Na2Ca3B5O8(SO4)2(OH)2Cl [C2/c]
functional: DFT (r2SCAN)
C$_{11}$: 144 GPa
C$_{12}$: 37.9 GPa
C$_{13}$: 24.2 GPa
C$_{22}$: 97.3 GPa
C$_{23}$: 24.7 GPa
C$_{33}$: 109 GPa